Computed values

MgGa2GeN4 (I-42m); r2SCAN+rVV10; ΔHf -0.73 eV/atom
Li3Cu8(10-1) surface (P-1); DFT (r2SCAN); surface energy per unit area 1.14 J m-2
tetragonal GeO2; DFT (LDA); shear modulus 141 GPa; tensile modulus 357 GPa [experimental value: shear modulus 150.8 GPa (rutile structure, 298 K, isotropic average), Young's modulus 378 GPa (tetragonal, isotropic average)]
Y20CrSi11 (Amm2); DFT (r2SCAN); maximum magnetic moment on an individual atom 3.81 μB; magnetisation μ0M 0.05 T; spin polarization ratio at the Fermi energy (absolute value) 20 %; lowest energy among non-FM spin configurations, referenced to FM 12 meV per magnetic atom